DFT results

r2SCAN+rVV10 gives Cr2 S1 Se2 (space group Pna2₁) a formation energy of -0.85 eV/atom.
DFT-r2SCAN gives Ba1 Hf1 Sn1 Te5 (space group P1̄) a formation energy of -0.95 eV/atom.
r2SCAN+U gives Ir1 Ni2 O5 (space group P2₁/c) a formation energy of -0.99 eV/atom.
r2SCAN+rVV10 predicts that InTe2 (space group C2/m) has a formation energy of -0.25 eV/atom.